| Formula | Case | Theory | Remark | Electric quadrupole coupling constant C_Q of the O-17 nucleus [MHz] | Asymmetry η_Q of the quadrupole coupling tensor |
|---|---|---|---|---|---|
| non-crystalline InGaZnO4 | O atom (bonded to 1 In and 2 Ga; 2.77 Å from the defect) at an O vacancy holding two H (charge 0; as two H on metals; the missing O was bonded to 1 In, 1 Ga and 1 Zn; nearest metals Ga at 1.8 Å, Zn at 2.2 Å, In at 2.3 Å, Zn at 2.8 Å and Ga at 3.6 Å) | r²SCAN | such values missed their lab check; a learned potential made the glass; includes a lasting rearrangement of the glass | 4.76 | 0.36 |